First-principles data

[r²SCAN] orthorhombic Ca₃RhCu (001) surface (space group Pmmn, #59), 19.4 Å thick film: surface energy = 0.66 J/m²
[PBEsol] hexagonal Y₅Sn₃ (space group P6₃/mcm, #193), lutetium atom occupying an yttrium lattice site (15-fold site), substituted fraction x = 1/20: substitution energy = 0.26 eV
[HSE06] monoclinic Ba₃LaS₄ (010) surface (space group P2/c, #13), 8.7 Å thick film: calculated band gap = 0.00 eV
[PBEsol] monoclinic HfZrCoSi₂ (010) surface (space group C2/m, #12), 7.7 Å thick film: density of states within about 0.2 eV of the Fermi level = 0.967 states/eV per atom
[HSE06] monoclinic Mn₂HfZr₂S₈ (space group C2/m, #12) (remark: doubtful: two programs disagree under PBEsol): lattice constant a = 12.12 Å
[r²SCAN] monoclinic NiWO₄ (space group P2/c, #13), hydrogen atom occupying an oxygen lattice site (next to 1 Ni and 2 W), 12.5% H-doped (remark: not the ground state): net spin moment of the cell = 3 μB, largest spin moment on one atom = 1.576 μB
[PBEsol+DMFT] ScFeSi, (100)-oriented slab, approximately 10 Å thick, indexed in the ordered unit cell, with Mn on the outermost Fe sites: calculated band gap = 0.00 eV
[r²SCAN] HfZrS₂Te₂, bismuth atom occupying a tellurium lattice site (next to 2 Hf and 1 Zr) in a sheet, 25% Bi-doped: height between the outermost atoms = 3.905 Å, mean distance from the doped site to its 3 nearest neighbours = 3.071 Å, change in area per atom = -2.407 %
[r²SCAN] orthorhombic CuAl₂PSe₂ (space group F222, #22): lattice constant a = 5.507 Å, lattice constant b = 5.508 Å, lattice constant c = 16.77 Å, density = 4.000 g/cm³, mean distance to the nearest neighbour = 2.388 Å, mean distance from P to its 4 nearest neighbours = 2.370 Å
[r²SCAN] Hf2RuAl3 (space group R-3m): lattice constant a = 5.223 Å, lattice constant c = 12.70 Å
[HISS+SOC] NiBi4 (space group P4/nbm), (100) surface, 9.7 Å film: work function = 3.88 eV
[r²SCAN] triclinic Ge₃Si₁₁C₂ (space group P1, #1), phosphorus atom occupying a carbon lattice site (next to 4 Si), substituted fraction x = 1/4: lattice constant a = 3.736 Å, lattice constant b = 6.423 Å, lattice constant c = 12.80 Å, mean distance from the doped site to its 4 nearest neighbours = 2.346 Å, change in volume per atom = 3.446 %
[DD-RSH-CAM] orthorhombic YSc₂In₃N₆ (space group Pmm2, #25): calculated widest gap near the Fermi level = 2.364 eV, calculated gap between filled and empty levels = 2.364 eV
[vdW-DF2] cubic Cr₃Ge (space group Pm-3n, #223): density of states within about 0.4 eV of the Fermi level = 0.774 states/eV per atom
[HSE06] Nb3WMo2 (space group Cmmm), (100) surface, 4.5 Å film (remark: doubtful: it includes the strain energy of another functional's geometry): surface energy = 2.88 J/m²
[optB86b-vdW] tetragonal In₅Al₂As₇ (space group I-4m2, #119), neutral arsenic-on-indium antisite (site 1 of 3), 28-site supercell, all Δμ = 0 relative to the elemental phases (remark: doubtful: it includes the strain energy of another functional's geometry): defect formation energy = 1.57 eV